Simulation summary

ZrN (Fm3̄m), chlorine atoms randomly occupying nitrogen lattice sites, 24% of N sites, equivalent to 12.0 per 100 total lattice sites
functional: DFT (PBEsol)
closest Cl···Cl contact: 2.86 Å
shortest Cl–N distance: 3.02 Å
shortest Cl–Zr distance: 2.38 Å
closest N···N contact: 3.04 Å
shortest N–Zr distance: 2.07 Å
closest Zr···Zr contact: 2.75 Å

HfN (Fm3̄m), chlorine atoms randomly occupying nitrogen lattice sites, 6% of N sites, equivalent to 2.9 per 100 total lattice sites
functional: DFT (PBEsol)
closest Cl···Cl contact: 2.88 Å
shortest Cl–N distance: 3.03 Å
shortest Cl–Hf distance: 2.38 Å
closest N···N contact: 3.02 Å
shortest N–Hf distance: 2.06 Å
closest Hf···Hf contact: 2.85 Å

WC (P6̄m2), chlorine atoms randomly occupying carbon lattice sites, 12% of C sites, equivalent to 5.9 per 100 total lattice sites
functional: DFT (PBEsol)
closest Cl···Cl contact: 2.83 Å
shortest Cl–C distance: 2.78 Å
shortest Cl–W distance: 2.24 Å
closest C···C contact: 2.81 Å
shortest C–W distance: 2.07 Å
closest W···W contact: 2.67 Å

Ta2N (P-3m1), randomly placed Cl atoms on N sites, 3.0 per 100 lattice sites, or 9% of the N sites
functional: DFT (PBEsol)
remark: many defects may have changed form on relaxing
closest Cl···Cl contact: 2.66 Å
shortest Cl–N distance: 2.88 Å
shortest Cl–Ta distance: 2.35 Å
closest N···N contact: 2.89 Å
shortest N–Ta distance: 2.11 Å
closest Ta···Ta contact: 2.57 Å

TaN (Fm3̄m), chlorine atoms randomly occupying nitrogen lattice sites, 6% of N sites, equivalent to 2.9 per 100 total lattice sites
functional: DFT (PBEsol)
remark: the perfect host distorts too
closest Cl···Cl contact: 2.77 Å
shortest Cl–N distance: 2.76 Å
shortest Cl–Ta distance: 2.29 Å
closest N···N contact: 2.65 Å
shortest N–Ta distance: 1.98 Å
closest Ta···Ta contact: 2.57 Å